Calculated properties

perovskite-structured SrSnO₃, film orientation (110), biaxial strain -2%, space group Pnma (No. 62), pseudocubic frame with a ≤ b / r2SCAN+rVV10 (remark: this method missed its lab check; r2SCAN+rVV10 missed a lab check of how strain shifts anatase's soft mode) / ω_soft (E ∥ a) 158 cm^-1 / soft-mode frequency (E ∥ b) 158 cm^-1 / soft phonon frequency for polarization along c 162 cm^-1 / Δε_soft/ε_ion along a 0.12 / soft-mode dielectric strength normalised to the sum over all polar phonons (E ∥ b) 0.12 / relative weight of the soft mode in the phonon part of the permittivity (E ∥ c) 0.28
sinoite (disilicon dinitride oxide), interstitial Cu atom / G₀W₀@r2SCAN + r2SCAN relaxation energies (remark: a lower state may be missing; less sure for a partly filled d or f shell; the carriers may be the host's own; an unsure finite-size correction; a charge may not be stable; the host's gap may be too narrow; not converged with the cell's size; not checked against measurements) / transition level ε(2+/+) measured from the VBM 0.45 eV
Y:ZrO₂ in the antipolar Pbca phase, 18.8 cation% Y, with compensating V_O on 4.69% of O sites, fully relaxed, single Zr₂₆Y₆O₆₁ SQS / r2SCAN+rVV10 (remark: the antipolar phase is strongly distorted; a more distorted form of the stress-free antipolar phase is lower) / shortest edge length of the pseudo-cubic unit cell 5.101 angstrom / middle pseudocubic lattice parameter 5.159 angstrom / max(a_pc, b_pc, c_pc) 5.254 angstrom
amorphous InGaZnO₄, In atom (bonded to 6 O; 3.77 Å from the defect) at an O vacancy holding one H (charge +1; as H on metal; the missing O was bonded to 3 In and 1 Zn; nearest metals Zn at 1.8 Å, In at 2.2 Å, In at 2.3 Å, In at 2.5 Å and Zn at 3.0 Å) / r2SCAN meta-GGA (remark: such values missed their lab check, which had only other elements; a learned potential made the glass) / ¹¹⁵In C_Q -279 MHz / asymmetry parameter of the nuclear quadrupole interaction 0.74
amorphous In-Ga-Zn-O (In:Ga:Zn = 2:1:3), Zn atom (bonded to 3 O and 1 H; to 4 O without the defect; 2.01 Å from the defect) at an O vacancy holding one H (charge +1; as H on metal; the missing O was bonded to 1 In, 1 Ga and 2 Zn; nearest metals Ga at 1.8 Å, Zn at 2.0 Å, Zn at 2.4 Å, In at 2.6 Å and Zn at 3.5 Å) / r2SCAN meta-GGA (remark: not checked against measurements; a learned potential made the glass; without the cell's charged background, about 0.2 eV higher per unit of positive charge; with the core hole its sign may differ) / initial-state chemical shift of the Zn 1s binding energy from its mean in the defect-free film 1.14 eV / ΔE_B(Zn 1s, initial state) with respect to the same site in the defect-free cell 0.61 eV
surface reaction Mo(CO)(NO)_ads → Mo(CO)_ads + NO_ads over Mo(321) / harmonic transition-state theory on optB88-vdW//rev-vdW-DF2 (remark: the same calculation in rev-vdW-DF2 missed its lab check on barriers) / log10 of the forward rate constant in s⁻¹ at 200 °C 5.8 / log10 of the forward rate constant in s⁻¹ at 300 °C 7.1 / log10 of the forward rate constant in s⁻¹ at 400 °C 8.0 / log10 of the reverse rate constant in s⁻¹ at 300 °C, per site at unit coverages 10.9
amorphous In-Ga-Zn-O (In:Ga:Zn = 2:1:1), O atom (bonded to 3 In and 1 Ga; 3.09 Å from the defect) at interstitial H (charge +1; as a hydroxyl; nearest metals In at 2.6 Å, In at 2.7 Å, In at 2.7 Å, Zn at 2.8 Å and Ga at 3.2 Å) / LAK on r2SCAN geometries (remark: such values missed their lab check; a learned potential made the glass) / C_Q(¹⁷O) 3.36 MHz
Sn-for-Al substitution at the (211) twin boundary in θ-CuAl₂, Al-site substitution, d = 1.5 Å from the GB plane, GB area per solute 0.74 nm² / r2SCAN meta-GGA (remark: not checked against measurements) / segregation energy from substitutional solution in the CuAl₂ bulk (negative when the solute is bound) 0.03 eV